{"formula": "aqueous conversion of [Y(OH)(H2O)7]²⁺ (dodecahedral, singlet) to [Y(OH)(H2O)6]²⁺ (pentagonal bipyramidal, singlet)", "case": "balanced with H2O(l)", "xc": "r2SCAN-D4/SMD//B3LYP-D4 with no outer waters", "remark": "not checked against measurements", "standard Gibbs free energy change at 25 °C [kJ mol⁻¹]": 7.3}
{"formula": "ordered InAs0.25P0.75", "sg": "P-43m", "case": "Ge incorporated on the P sublattice (Ge_P), ordered structure, atoms exchanged with the bulk elements", "xc": "HSE06", "remark": "not converged with the cell's size; not checked against measurements", "formation energy (charge 0, Fermi level at VBM) [eV]": 1.96}
{"formula": "H2S adsorbed on fluorinated MgO(111), with 13.1 bridging F per nm²", "case": "coverage 1.09 per nm², intact", "xc": "RPBE-D3//r2SCAN+rVV10", "remark": "not checked against measurements", "adsorption energy, negative when adsorption is favourable [eV]": -0.17}
{"formula": "H-passivated Ge(111), one H per top Ge", "case": "reaction Ge-H* + MoO2Cl2 → Ge-MoO2Cl* + HCl (ligand exchange on a hydrogen-ended surface), 1.25 nm² surface cell", "xc": "transition-state theory on RPBE//r2SCAN+rVV10", "remark": "not checked against measurements", "log10 of the number of barrier crossings per second per free site from the gas at 1 Torr, 100 °C": -22.3, "log10 of the number of barrier crossings per second per free site from the gas at 1 Torr, 200 °C": -17.3, "log10 of the number of barrier crossings per second per free site from the gas at 1 Torr, 300 °C": -14.0, "log10 of the number of barrier crossings per second per free site from the gas at 1 Torr, 400 °C": -11.7}